Relaxed structures from a DFT study of O on As's site at the Al core of the 30° Shockley partial in AlAs (F-43m)

They can include metastable forms and reference structures, such as a clean host or a free molecule. Learned potentials proposed many of the starting structures, and made any amorphous part.

The defect in the perfect supercell (Al288As287O, charge -1), relaxed in r2SCAN:
576
Lattice="20.8685 -19.675 0 20.8685 19.675 0 0 0 16.0646" pbc="T T T"
As 20.858 -17.224 0.001
Al 23.177 -16.397 0
As 23.188 -13.937 0
Al 18.543 -13.131 -0.001
Al 25.508 -13.108 -0.001
As 11.594 -10.662 0.001
As 18.549 -10.668 -0.001
Al 13.912 -9.843 0.001
Al 20.868 -9.843 -0.001
As 13.912 -7.381 0.001
As 20.87 -7.382 -0.002
Al 9.274 -6.558 0.003
Al 16.231 -6.56 0
As 9.27 -4.097 0.003
As 16.228 -4.099 0
Al 4.63 -3.277 0.005
Al 11.589 -3.276 0.001
As 4.631 -0.816 0.004
As 11.588 -0.816 0.001
As 18.546 -0.819 -0.001
As 39.397 -0.837 0.004
Al 6.949 0.007 0.002
Al 13.908 0.006 0
Al 41.714 -0.008 0.001
As 6.954 2.468 0.001
As 13.908 2.466 0.001
As 20.866 2.458 -0.001
Al 9.272 3.294 0
Al 16.228 3.285 0.002
As 16.228 5.744 0.008
As 23.186 5.737 0.002
As 30.141 5.739 0
As 9.277 5.754 0
Al 32.462 6.55 -0.001
Al 11.593 6.584 -0.001
Al 18.55 6.557 0.007
Al 25.506 6.557 -0.002
As 11.602 9.044 0.002
As 18.554 9.013 0.017
As 25.506 9.017 0.004
Al 13.926 9.836 0.023
Al 20.871 9.835 0.011
Al 27.825 9.837 0.002
As 20.874 12.294 0.018
As 27.824 12.298 0.005
Al 23.188 13.117 0.01
As 23.181 15.577 0.01
Al 18.557 16.382 0.024
As 37.137 -4.141 0.076
As 13.962 12.277 0.073
Al 16.271 13.087 0.064
As 33.557 -4.054 1.76
Al 29.088 -3.296 1.906
Al 31.351 -0.096 1.907
Al 19.698 -16.405 2.01
As 19.708 -13.943 2.008
As 26.666 -13.93 2.008
Al 15.069 -13.133 2.005
Al 22.026 -13.118 2.008
As 15.072 -10.669 2.007
As 22.035 -10.657 2.006
As 28.993 -10.645 2.006
Al 10.435 -9.841 2.009
Al 17.39 -9.845 2.007
Al 24.356 -9.832 2.004
Al 31.312 -9.805 2.01
As 10.434 -7.38 2.011
As 17.391 -7.383 2.007
As 24.364 -7.373 2
As 31.326 -7.355 1.991
Al 12.753 -6.56 2.01
Al 19.71 -6.561 2.006
Al 26.691 -6.548 1.99
Al 33.644 -6.478 2.026
As 5.79 -4.095 2.015
As 12.748 -4.098 2.01
As 19.706 -4.1 2.006
As 26.728 -4.091 1.967
Al 8.11 -3.276 2.012
Al 15.067 -3.278 2.008
Al 22.028 -3.282 2.003
Al 35.871 -3.328 2.028
As 35.927 -0.851 1.993
As 1.147 -0.822 2.011
As 8.11 -0.815 2.01
As 15.066 -0.817 2.008
As 22.027 -0.821 2.002
As 29.005 -0.837 1.965
Al 3.465 0.001 2.011
Al 10.428 0.007 2.009
Al 17.386 0.003 2.007
Al 24.35 -0.003 1.994
Al 38.232 -0.022 2.012
As 31.315 2.395 1.968
As 38.251 2.444 2.007
As 3.472 2.461 2.009
As 10.429 2.468 2.008
As 17.385 2.463 2.011
As 24.344 2.458 2.002
Al 33.619 3.248 1.992
Al 5.791 3.286 2.009
Al 12.748 3.292 2.009
Al 19.706 3.278 2.008
Al 26.667 3.273 1.995
As 19.707 5.737 2.016
As 26.665 5.736 2.005
As 33.62 5.716 2.002
As 12.749 5.752 2.009
Al 8.117 6.574 2.009
Al 15.072 6.564 2.022
Al 22.027 6.557 2.011
Al 28.984 6.555 2.006
As 15.078 9.018 2.035
As 22.029 9.017 2.02
As 28.984 9.017 2.01
Al 17.4 9.825 2.034
Al 24.346 9.838 2.014
As 24.347 12.298 2.019
Al 19.724 13.111 2.035
Al 26.664 13.119 2.014
As 19.711 15.569 2.037
Al 22.023 16.393 2.024
As 17.421 12.274 2.065
Al 32.515 -3.318 3.885
As 20.862 -17.22 4.019
Al 23.18 -16.396 4.018
As 16.23 -13.945 4.015
As 23.186 -13.937 4.017
Al 18.548 -13.122 4.016
Al 25.505 -13.112 4.016
As 11.595 -10.668 4.015
As 18.553 -10.661 4.015
As 25.511 -10.654 4.014
Al 13.913 -9.846 4.015
Al 20.873 -9.838 4.014
Al 27.831 -9.828 4.013
As 13.912 -7.383 4.017
As 20.877 -7.378 4.012
As 27.837 -7.372 4.007
Al 9.275 -6.558 4.019
Al 16.231 -6.561 4.016
Al 23.2 -6.557 4.007
Al 30.162 -6.551 3.996
As 9.269 -4.097 4.021
As 16.226 -4.1 4.015
As 23.21 -4.098 3.998
As 30.173 -4.097 3.967
As 37.079 -4.101 4.042
Al 4.629 -3.277 4.026
Al 11.588 -3.276 4.018
Al 18.545 -3.279 4.012
Al 25.544 -3.285 3.977
As 32.469 -0.85 3.968
As 4.628 -0.817 4.02
As 11.587 -0.815 4.018
As 18.544 -0.818 4.014
As 25.517 -0.824 3.994
As 39.407 -0.826 4.021
Al 6.947 0.004 4.019
Al 13.906 0.006 4.017
Al 20.866 -0.002 4.008
Al 27.845 -0.017 3.975
Al 34.779 -0.023 3.998
Al 41.722 -0.005 4.021
As 27.831 2.447 3.994
As 34.778 2.443 4.009
As 6.951 2.464 4.018
As 13.906 2.467 4.018
As 20.865 2.458 4.015
Al 30.16 3.241 3.978
Al 9.27 3.288 4.017
Al 16.226 3.285 4.022
Al 23.185 3.277 4.009
Al 37.093 3.267 4.014
As 9.273 5.747 4.017
As 16.227 5.744 4.032
As 23.185 5.738 4.017
As 30.148 5.713 4.001
Al 32.464 6.542 4.009
Al 11.592 6.574 4.019
Al 18.55 6.554 4.028
Al 25.505 6.557 4.011
As 11.593 9.03 4.02
As 18.554 9.01 4.043
As 25.506 9.018 4.02
Al 20.87 9.835 4.032
Al 27.824 9.84 4.017
Al 13.909 9.86 4.033
As 13.906 12.315 4.041
As 20.877 12.294 4.044
As 27.824 12.3 4.021
Al 16.225 13.119 4.048
Al 23.19 13.117 4.031
As 23.181 15.577 4.034
Al 18.527 16.389 4.035
Al 19.7 -16.401 6.027
As 19.707 -13.94 6.025
As 26.664 -13.933 6.025
Al 15.071 -13.126 6.024
Al 22.026 -13.118 6.025
As 15.073 -10.663 6.024
As 22.031 -10.658 6.024
As 28.986 -10.65 6.025
Al 17.392 -9.842 6.024
Al 24.351 -9.835 6.023
Al 31.305 -9.82 6.028
As 10.435 -7.382 6.026
As 17.394 -7.381 6.023
As 24.354 -7.376 6.019
As 31.305 -7.366 6.024
Al 12.753 -6.561 6.025
Al 19.715 -6.56 6.021
Al 26.677 -6.554 6.015
As 5.789 -4.096 6.035
As 12.749 -4.099 6.026
As 19.711 -4.1 6.015
As 26.681 -4.097 6
As 33.594 -4.081 6.021
Al 8.108 -3.276 6.03
Al 15.068 -3.277 6.024
Al 22.034 -3.283 6.003
Al 29.011 -3.283 5.977
As 1.148 -0.822 6.032
As 8.108 -0.816 6.028
As 15.066 -0.816 6.025
As 22.028 -0.823 6.011
As 28.986 -0.824 5.995
As 35.929 -0.829 6.025
Al 3.466 -0.001 6.029
Al 10.428 0.006 6.026
Al 17.386 0.004 6.024
Al 24.35 -0.005 6
Al 31.314 -0.027 5.978
Al 38.243 -0.01 6.03
As 31.304 2.441 6.001
As 3.472 2.459 6.027
As 10.429 2.466 6.027
As 17.384 2.464 6.031
As 24.347 2.456 6.011
As 38.252 2.452 6.026
Al 5.79 3.283 6.026
Al 12.748 3.291 6.027
Al 19.707 3.276 6.025
Al 26.669 3.274 6.001
Al 33.621 3.263 6.016
As 12.749 5.75 6.03
As 19.709 5.734 6.034
As 26.667 5.735 6.014
As 33.622 5.727 6.021
Al 8.114 6.568 6.026
Al 15.066 6.578 6.038
Al 22.028 6.556 6.028
Al 28.988 6.551 6.006
As 22.03 9.015 6.037
As 28.986 9.013 6.019
Al 17.385 9.843 6.044
Al 24.348 9.837 6.03
Al 31.305 9.831 6.023
As 24.35 12.297 6.037
Al 19.702 13.118 6.045
Al 26.666 13.119 6.031
Al 22.007 16.393 6.041
Al 33.625 -6.534 6.052
Al 35.918 -3.293 6.053
As 15.062 9.039 6.05
As 17.385 12.299 6.055
As 19.686 15.576 6.052
As 20.86 -17.22 8.036
Al 23.178 -16.397 8.036
As 16.229 -13.944 8.034
As 23.185 -13.937 8.034
Al 18.547 -13.123 8.034
Al 25.504 -13.113 8.034
As 11.596 -10.664 8.033
As 18.551 -10.662 8.033
As 25.509 -10.655 8.033
Al 13.914 -9.843 8.033
Al 20.871 -9.84 8.033
Al 27.829 -9.829 8.034
As 13.914 -7.381 8.033
As 20.873 -7.38 8.031
As 27.829 -7.372 8.031
Al 9.276 -6.559 8.034
Al 16.233 -6.561 8.031
Al 23.195 -6.56 8.029
Al 30.15 -6.547 8.035
As 9.272 -4.097 8.036
As 16.23 -4.099 8.03
As 23.179 -4.101 8.015
As 30.141 -4.091 8.006
Al 4.621 -3.278 8.043
Al 11.59 -3.276 8.034
Al 18.551 -3.281 8.025
Al 25.497 -3.281 7.999
As 4.627 -0.818 8.039
As 11.589 -0.815 8.034
As 18.548 -0.82 8.029
As 25.499 -0.82 8.009
As 32.452 -0.823 8.007
As 39.402 -0.826 8.043
Al 6.946 0.004 8.036
Al 13.908 0.008 8.034
Al 20.87 -0.004 8.023
Al 27.818 0.002 7.998
Al 34.771 -0.013 8.036
Al 41.719 -0.006 8.04
As 34.776 2.45 8.032
As 6.95 2.463 8.036
As 13.907 2.469 8.036
As 20.869 2.455 8.03
As 27.821 2.463 8.011
Al 9.269 3.289 8.035
Al 16.225 3.293 8.039
Al 23.19 3.274 8.023
Al 30.14 3.285 8
Al 37.092 3.268 8.035
As 9.273 5.748 8.035
As 23.19 5.734 8.032
As 30.141 5.744 8.017
As 16.223 5.756 8.048
Al 32.465 6.547 8.03
Al 11.591 6.576 8.039
Al 18.548 6.559 8.04
Al 25.509 6.554 8.026
As 11.591 9.034 8.041
As 18.549 9.016 8.047
As 25.509 9.015 8.034
Al 20.867 9.838 8.044
Al 27.828 9.834 8.029
As 20.869 12.297 8.048
As 27.827 12.296 8.036
Al 23.185 13.117 8.043
As 37.055 -4.094 8.089
Al 32.466 -3.284 8.101
Al 13.904 9.874 8.062
As 13.892 12.335 8.088
Al 16.217 13.125 8.061
As 23.168 15.577 8.051
Al 18.511 16.389 8.064
Al 19.696 -16.406 10.044
As 19.706 -13.944 10.043
As 26.665 -13.931 10.043
Al 15.07 -13.129 10.044
Al 22.025 -13.12 10.043
As 15.072 -10.666 10.043
As 22.031 -10.66 10.042
As 28.989 -10.644 10.045
Al 10.437 -9.841 10.04
Al 17.39 -9.844 10.042
Al 24.352 -9.835 10.043
Al 31.306 -9.807 10.049
As 10.436 -7.379 10.042
As 17.391 -7.382 10.04
As 24.356 -7.377 10.041
Al 12.754 -6.559 10.041
Al 19.711 -6.562 10.038
Al 26.68 -6.551 10.044
As 5.792 -4.098 10.045
As 12.751 -4.098 10.041
As 19.705 -4.101 10.035
As 26.633 -4.094 10.011
Al 8.111 -3.276 10.043
Al 15.071 -3.277 10.039
Al 22.026 -3.282 10.028
Al 28.944 -3.265 9.985
As 8.11 -0.815 10.044
As 15.068 -0.817 10.04
As 22.026 -0.823 10.032
As 28.961 -0.806 10.006
Al 3.462 -0.002 10.047
Al 10.429 0.009 10.043
Al 17.389 0.002 10.037
Al 24.348 -0.004 10.025
Al 31.273 0.029 9.986
As 38.248 2.447 10.046
As 3.47 2.459 10.045
As 10.431 2.47 10.044
As 17.388 2.463 10.041
As 24.346 2.457 10.031
As 31.285 2.484 10.012
Al 5.789 3.285 10.044
Al 12.749 3.296 10.045
Al 19.71 3.277 10.039
Al 26.667 3.275 10.026
Al 33.618 3.258 10.045
As 19.71 5.736 10.045
As 26.666 5.737 10.035
As 33.621 5.725 10.042
As 12.749 5.758 10.049
Al 8.115 6.574 10.043
Al 22.03 6.555 10.041
Al 28.984 6.558 10.031
As 22.031 9.015 10.048
As 28.985 9.018 10.039
Al 24.349 9.836 10.043
As 24.348 12.296 10.048
Al 26.666 13.117 10.044
As 31.307 -7.354 10.053
Al 33.611 -6.479 10.108
Al 35.86 -3.298 10.109
As 1.141 -0.824 10.051
As 35.917 -0.835 10.055
Al 38.231 -0.017 10.05
Al 15.064 6.591 10.058
As 15.059 9.057 10.078
Al 17.39 9.838 10.056
As 17.399 12.29 10.051
Al 19.708 13.116 10.057
As 19.667 15.573 10.079
Al 21.994 16.392 10.061
As 33.519 -4.028 10.242
As 11.594 -10.661 12.049
Al 13.913 -9.842 12.05
Al 20.867 -9.844 12.049
As 13.913 -7.38 12.05
As 20.868 -7.383 12.047
Al 16.232 -6.56 12.048
Al 23.189 -6.561 12.046
As 16.229 -4.099 12.048
As 23.177 -4.101 12.039
As 30.045 -4.068 11.991
Al 11.591 -3.276 12.049
Al 18.549 -3.28 12.045
Al 25.496 -3.279 12.032
As 11.59 -0.815 12.05
As 18.547 -0.819 12.046
As 25.502 -0.819 12.034
As 32.397 -0.742 11.991
Al 13.909 0.006 12.048
Al 20.868 -0.003 12.042
Al 27.827 -0.005 12.036
As 20.868 2.457 12.046
As 27.819 2.459 12.035
Al 16.229 3.286 12.049
Al 23.189 3.276 12.042
Al 30.137 3.283 12.033
As 23.188 5.736 12.049
As 30.139 5.744 12.041
Al 25.508 6.556 12.045
Al 32.462 6.552 12.047
Al 27.826 9.836 12.049
As 20.854 -17.228 12.053
Al 23.174 -16.399 12.053
As 16.227 -13.956 12.052
As 23.186 -13.939 12.052
Al 18.542 -13.13 12.052
Al 25.506 -13.109 12.052
As 18.549 -10.668 12.05
As 25.517 -10.651 12.052
Al 27.838 -9.816 12.056
As 27.852 -7.362 12.057
Al 9.275 -6.558 12.051
Al 30.174 -6.506 12.068
As 9.272 -4.097 12.051
As 37.018 -4.127 12.127
Al 4.63 -3.277 12.053
As 4.631 -0.817 12.053
As 39.387 -0.841 12.061
Al 34.738 -0.052 12.069
Al 6.95 0.008 12.052
Al 41.708 -0.014 12.06
As 34.772 2.423 12.058
As 6.955 2.469 12.051
As 13.909 2.467 12.05
Al 9.273 3.297 12.052
Al 37.082 3.253 12.057
As 16.23 5.746 12.054
As 9.279 5.759 12.052
Al 11.596 6.591 12.058
Al 18.552 6.558 12.054
As 18.553 9.015 12.061
As 25.507 9.017 12.051
As 11.602 9.055 12.059
Al 20.871 9.835 12.057
Al 13.906 9.906 12.095
As 20.872 12.294 12.062
As 27.826 12.297 12.052
As 13.91 12.383 12.126
Al 16.248 13.104 12.058
Al 23.187 13.115 12.057
As 23.18 15.575 12.056
Al 18.484 16.378 12.097
Al 32.297 -3.167 12.387
As 26.633 -4.098 14.046
Al 28.958 -3.303 14.043
As 28.989 -0.827 14.033
Al 24.347 -0.004 14.046
Al 31.314 0.027 14.044
As 31.288 2.484 14.047
Al 26.667 3.276 14.047
Al 19.669 -16.439 14.059
As 19.693 -13.969 14.058
As 26.685 -13.911 14.058
Al 15.069 -13.127 14.057
Al 22.014 -13.133 14.058
As 15.072 -10.664 14.057
As 22.024 -10.67 14.057
As 29.043 -10.593 14.058
Al 10.435 -9.841 14.058
Al 17.39 -9.843 14.057
Al 24.346 -9.841 14.056
Al 31.371 -9.71 14.063
As 10.434 -7.379 14.059
As 17.39 -7.382 14.057
As 24.347 -7.382 14.053
As 31.467 -7.213 14.062
Al 12.753 -6.559 14.058
Al 19.71 -6.561 14.055
Al 26.669 -6.554 14.055
As 5.792 -4.097 14.061
As 12.75 -4.098 14.058
As 19.706 -4.1 14.054
Al 8.111 -3.276 14.059
Al 15.069 -3.278 14.056
Al 22.027 -3.281 14.051
As 35.837 -1.032 14.063
As 1.151 -0.821 14.062
As 8.111 -0.815 14.059
As 15.068 -0.817 14.056
As 22.025 -0.821 14.051
Al 38.162 -0.11 14.064
Al 3.47 0.005 14.06
Al 10.429 0.008 14.058
Al 17.388 0.002 14.055
As 38.218 2.379 14.059
As 3.479 2.467 14.059
As 10.431 2.468 14.058
As 17.387 2.463 14.057
As 24.345 2.458 14.05
Al 5.799 3.299 14.058
Al 12.75 3.291 14.058
Al 19.709 3.278 14.055
Al 33.615 3.267 14.056
As 19.71 5.736 14.062
As 26.664 5.738 14.054
As 33.62 5.731 14.055
As 12.753 5.751 14.06
Al 8.139 6.61 14.058
Al 15.072 6.569 14.062
Al 22.029 6.556 14.058
Al 28.984 6.556 14.054
As 15.078 9.026 14.072
As 22.03 9.016 14.065
As 28.984 9.018 14.058
Al 17.398 9.838 14.073
Al 24.348 9.836 14.061
As 17.399 12.291 14.082
As 24.348 12.297 14.065
Al 19.712 13.109 14.074
Al 26.665 13.118 14.061
As 19.705 15.568 14.074
Al 22.019 16.394 14.064
Al 33.845 -6.292 14.201
Al 35.768 -3.579 14.204
O 34.216 -4.517 14.522
Al 32.68 -3.436 15.104
As 27.856 -7.363 16.049
Al 30.177 -6.506 16.037
As 30.293 -4.074 15.95
As 32.488 -0.973 15.951
Al 34.741 -0.052 16.039
Al 27.835 -0.01 16.034
As 16.228 -13.958 16.062
As 25.52 -10.65 16.061
Al 27.842 -9.816 16.059
Al 23.191 -6.56 16.061
As 23.183 -4.101 16.062
Al 18.548 -3.279 16.063
Al 25.505 -3.282 16.059
As 25.506 -0.821 16.052
Al 20.867 -0.002 16.06
As 34.776 2.421 16.051
As 27.823 2.455 16.053
Al 23.187 3.277 16.059
Al 30.143 3.277 16.06
Al 37.084 3.25 16.06
